Simulation summary

Crystal  Space group  Functional  Remark  E_mix (ref. CaMg2Sb2 and BaMg2Sb2, both P-3m1) [meV/atom]
BaCa2Mg6Sb6  P-31m  MS0  doubtful: it includes the strain energy of another functional's geometry  13.42